formula, space group, functional, spin-splitting strength α in the conduction band [eV Å]
MgTiF6, Fm-3m, r2SCAN + SOC, 0.00
Rb3HTe, Pm-3m, r2SCAN + SOC, 0.00